compound & case & method & remark & result \\
\hline
reaction Ru(acac)3* → Ru(CH3C(O)CHC(CH2)O)(acac)2* + H* on Ru(0001) precovered with 7.5 H per nm² & 1.59 nm² cell, acac: acetylacetonate & optB88-vdW//rev-vdW-DF2 & the same calculation in rev-vdW-DF2 missed its lab check on clean surfaces' barriers; any barrier to entering the layer is left out & transition-state level on the energy profile, with the gas-phase reactant as zero -2.49 eV \\
perovskite-type SrTiO3 in which barium replaces 4 of the strontium atoms in 8 formula units & one quasi-random cell, (001) film at +1% biaxial strain, space group Ama2, pseudocubic axes a ≤ b & LDA & not checked against measurements; for one orientation of the dopants; the cell is polar, so this may be a frozen ferroelectric's response; omits the quantum motion that keeps real SrTiO3 non-polar; includes local shifts around the defects & point-charge polarization with formal ionic charges 18.7 μC cm⁻² \\
isolated system of one neutral neon atom and one neutral vanadium atom & state: lowest found, energy reference: free atoms & scalar-relativistic MP2 & not checked against measurements & potential energy of interaction with the atoms 2.6 Å apart 0.108 eV \\
amorphous ternary oxide containing indium and gallium in a mole ratio of 3 to 1 & In atom (bonded to 6 O; 3.71 Å from the defect) at an O vacancy holding one H (charge -1; as H on metal; the missing O was bonded to 2 In and 2 Ga; nearest metals Ga at 2.0 Å, In at 2.2 Å, In at 2.4 Å, Ga at 2.5 Å and Ga at 3.3 Å) & LAK on r2SCAN geometries & such values missed their lab check, which had only other elements; a learned potential made the glass; it may ionize in a larger cell; metals trap two of the electrons, and in HSE06 such forms are almost never as stable as charge +1; includes a lasting rearrangement of the glass & quadrupole coupling constant C_Q of ¹¹⁵In 172 MHz \\
amorphous SiO2 with 4.1 OH per nm² & etch step (*O)3Si(OH) + FNO(g) → (*O)3SiF + OH(NO)(g) (FNO replacing OH), at a site where one Si atom starts bonded to O at 1.59, O at 1.61, O at 1.64, O at 1.65 Å, 1.45 nm² cell & rev-vdW-DF2//r2SCAN+rVV10 & not checked against measurements; one patch of a glass that a learned potential made; one site of one small amorphous model; the surface is metastable, as it has a lower form & E_ads of the reactant prior to reaction (more negative = stronger binding) -0.49 eV; reaction energy from the separated reactants to the separated products -0.47 eV; reaction energy from the separated reactants to the adsorbed products, before desorption -0.58 eV; product desorption energy 0.11 eV \\
clean W(110) surface & reaction HfCp(NMe2)3 → C11H22HfN3* + H* (by C-H scission; HfCp(NMe2)3 = (cyclopentadienyl)tris(dimethylamido)hafnium) at a full inhibitor layer of trimethylamine (bound by NMe3 → C3H8N* + ½ H2; 3.4 per nm²), less one molecule per cell,, supercell area 1.48 nm², p_gas = 10 Pa & transition-state theory on optB88-vdW//r2SCAN+rVV10 & not checked against measurements; with estimated vibrations & activation energy for reaction out of the adsorbed state from the Arrhenius equation at 250 °C 0.88 eV; log10 of the forward rate constant from the adsorbed state (s⁻¹) at 250 °C -0.2; lg(k_rev/s⁻¹), T = 250 °C 6.4; log10 of the fraction of impinging molecules that react at 250 °C -8.7 \\
H2 adsorbed on a silicon-terminated CoSi2(111) slab precovered with 8.1 chlorine atoms per nm² & in-plane cell area 1.12 nm² & rev-vdW-DF2 & the surface itself rearranges & H–H bond length in the adsorbate 0.75 Å \\
Y- and Nb-codoped o-ZrO2 (Pca2₁), Y at 6.25% and Nb at 6.25% of the cation sublattice & film orientation (001), 0% biaxial strain, Zr28Y2Nb2O64 simulation cell, one quasi-random structure & LDA & not checked against measurements & one third of the trace of the static dielectric tensor at fixed strain 25.4; static relative permittivity εr along the film normal at constant strain 26.5; average high-frequency dielectric constant ε∞ 5.55; static k value along the long a-axis at fixed strain 21.9; static dielectric constant along b at fixed strain 27.8; ε33^S (static, polar axis c) 26.5 \\
clean GaAs(001)-β2(2×4) & neutral In atom on Ga's site, 2.55 nm² cell & r2SCAN+rVV10 & - & mean length of the In atom's bonds to the host (in the second atomic layer (a fourfold site)) 2.67 Å; mean length of the In atom's bonds to the host (in the second atomic layer (a threefold site)) 2.59 Å; mean length of the In atom's bonds to the host (in the fourth atomic layer) 2.66 Å; average In–host bond length for In in the sixth atomic layer 2.60 Å \\
reaction TaH2(g) + e⁻ → TaH⁻(g) + H(g) & - & PBE0-D3(BJ)//ωB97X-D3(BJ) & not checked against measurements; a ground state's spin is unsure & thermodynamic threshold (T = 0 K) 2.07 eV \\
a-HfO2 with an OH site density of 6.7 sites/nm² & inhibitor layer of acetylacetone (enol) (bound by Hacac + OH* → C5H7O2* + H2O), in-plane cell area 1.19 nm², areal density of 0.8 molecules/nm² & r2SCAN+rVV10 & one patch of a glass that a learned potential made & mean oxygen-hafnium bond length to the surface 2.20 Å; mean fragment charge (Bader) for the largest adsorbed piece of a molecule -0.72 e; inhibitor-induced change in the dipole moment of the cell, relative to the uninhibited surface, positive if its positive end points away from the surface 0.67 e Å \\
amorphous Al2O3 with 7.2 OH per nm² & reaction O-H* + Si2H6 → O-SiH3* + SiH4, 1.11 nm² cell & r2SCAN+rVV10 & this method missed its lab check on barriers; includes a surface proton's move; one patch of a glass that a learned potential made; other bonds change too; the slab has a lower form & barrier height measured from the adsorbed state 0.98 eV \\
non-crystalline InGaZnO4 formed by cooling at 270 kelvin per picosecond & Ga atom (bonded to 4 O; 3.28 Å from the defect) at an O vacancy holding one H (charge -1; as H on metal; the missing O was bonded to 1 In, 1 Ga and 1 Zn; nearest metals Zn at 1.5 Å, Ga at 2.0 Å, In at 2.8 Å, In at 3.2 Å and Ga at 3.3 Å) & r2SCAN & not checked against measurements; a learned potential made the glass; it may ionize in a larger cell; metals trap two of the electrons, and in HSE06 such forms are almost never as stable as charge +1; without the cell's charged background, about 0.2 eV higher per unit of positive charge; with the core hole its sign may differ & Ga 1s binding energy shift in the initial-state approximation, relative to the Ga mean in the pristine film -0.07 eV; change in the atom's initial-state Ga 1s binding energy on introducing the defect 0.07 eV \\
an isolated pair of neutral He and W atoms & lowest electronic state found, relative to the separate atoms & scalar-relativistic ωB97M-V & not checked against measurements & potential energy of interaction with the atoms 0.35 Å apart 673.0 eV; potential energy of interaction with the atoms 0.4 Å apart 476.2 eV; potential energy of interaction with the atoms 0.45 Å apart 343.7 eV; potential energy of interaction with the atoms 0.5 Å apart 252.3 eV \\
Mo(CO)6 adsorbed on bare Mo(110) & coverage 0.89 per nm², intact & r2SCAN+rVV10 & this method missed its lab check; partly dissociated, with a bond stretched by over 18% & Ead (negative values indicate attraction to the surface) -5.35 eV \\
*HCO → *CO + *H over Rh(111) & - & RPBE//rev-vdW-DF2 & not checked against measurements & surface reaction energy ΔE, each adsorbate in its own cell -1.15 eV \\